DFT results

Q: What does HSE06 give for Ga4Ni4Ru3FeMn4 (P-43m) (+1.5% [111] uniaxial strain, lateral dimensions fixed)?
A: The calculated band gap is 0.00 eV.

Q: What does PBEsol give for CoPd4NiSn2 (Amm2)?
A: The density of states within about 0.2 eV of the Fermi level is 0.746 states/eV per atom, the spin polarisation near the Fermi level is -43.52 % and the largest spin moment on one atom is 1.316 μB.